| Formula | Method | Nb-I bond distance to the departing ligand in the reactant complex [Å] | Total Wiberg-Mayer bond order to the leaving ligand | Relaxed force constant of the breaking bond [N/m] | net Bader charge on the leaving group in the reactant [e] | Unrelaxed electronic dissociation energy [kJ/mol] |
|---|---|---|---|---|---|---|
| gas-phase reaction NbCl4I → NbCl4 + I | PBE0-D3(BJ) | 2.635 | 1.15 | 137 | -0.31 | 281 |